At the r²SCAN level, CoGaGe2 in Cmcm, orthorhombic shows a bulk modulus of 117 GPa.
At the r²SCAN level, Sr5In5Si in P-6m2 shows a nearest neighbours (In–In) of 2.91 Å, a nearest neighbours (Sr–In) of 3.21 Å and a nearest neighbours (Sr–Si) of 3.47 Å.